Task: estimate the r2SCAN+rVV10 result for a freestanding (001)-oriented monoclinic ZrO<sub>2</sub> (P21/c) thin film with a thickness of 6 cation layers (bare 2×1 supercell of 54 Å² with 1 Si substituting for Zr, dopants in the surface cation layer) (remark: this method missed its lab check; the doped film is only metastable with the dopants in the middle).
Answer: Si segregation energy relative to the slab centre (negative if favourable) -1.845 eV per Si

Q: What does LDA on r2SCAN+rVV10 geometries give for a free-standing (110) film of 6 cation layers cut from rutile (P42/mnm) TiO2 (2×1 cell, bare, doped with 1 Si for Ti per 38 Å² cell, dopants in the outermost cation layer) (remark: the same calculation in r2SCAN+rVV10 missed its lab check)?
A: The Si segregation energy relative to the slab centre (negative if favourable) is -0.038 eV per Si.